Computed values

Formula & Space group & Case & Functional & Result & experimental value \\
\hline
B2 iron rhodium & Pm$\bar{3}$m & - & DFT (PBEsol) & lattice constant a 2.964 Å; density 10.12 g/cm³; mean distance to the nearest neighbour 2.567 Å; shortest distance from Rh to its first shell of neighbours 2.567 Å; longest distance from Rh to its first shell of neighbours 2.567 Å & a = 2.99 Å (B2) \\
BST50 & Amm2 & - & HSE06 hybrid DFT & calculated band gap 3.5 eV & Ba0.5Sr0.5TiO3 (alloy, Pm-3m): optical gap 3.96 eV (film) \\
rutile titania & P4$_2$/mnm & +2.4% uniaxial strain along [001], other dimensions held & PET-OMAD-S (machine-learned potential) & energy relative to the unstrained cell 8.355 meV/atom; uniaxial stress, positive in tension 10.62 GPa & - \\
Mg$_4$SnSiO$_8$ & P3m1 & - & DFT (PBEsol) & lowest optical phonon at the zone centre (negative if imaginary) 97.54 cm⁻¹; mean electronic relative permittivity 3.242; long-wavelength refractive index (mean over directions) 1.801; birefringence (extraordinary less ordinary index) 0.064 & - \\